| Crystal | Symmetry | Case | Functional | Remark | Result |
|---|---|---|---|---|---|
| InP | P6_3mc | I2 stacking fault on (0001) | HSE06 on r2SCAN geometries | - | electron potential-energy step across the fault, towards the cation face -0.038 eV |
| monoclinic HfO2 | - | hydrogen-fluorine pair (H_i–F_O), O sublattice position coordinated by 3 Hf atoms, mean separation 2.08 Å, total spin magnetization 1 μB (charge state +1), 0 μB (charge state 0), metastable state of the +1 defect | HISS | one charge is never the lowest (negative U); such values missed their lab check | structural relaxation energy of the q = +1 state from the atomic positions of the q = 0 state 1.89 eV; structural relaxation energy of the q = 0 state from the atomic positions of the q = +1 state 2.40 eV |
| ClF3 on the bare surface of amorphous InGaZnO4 | - | molecular adsorbate, areal density 0.86 nm⁻² | RPBE-D3//r2SCAN+rVV10 | not checked against measurements; partly dissociated, with a bond stretched by over 18%; one small patch, and a learned potential made the glass; at best metastable, as a reacted form is lower in r2SCAN+rVV10 | adsorption energy E_ads (negative = exothermic) -0.93 eV |
| an isolated pair of neutral Cd and I atoms | - | lowest electronic state found, relative to the separate atoms | scalar-relativistic MP2 | not checked against measurements | interatomic potential at 1.6 Å 21.85 eV; interatomic potential at 1.8 Å 8.819 eV; interatomic potential at 2 Å 2.822 eV; interatomic potential at 2.2 Å 0.152 eV; interatomic potential at 2.4 Å -0.897 eV; interatomic potential at 2.6 Å -1.158 eV |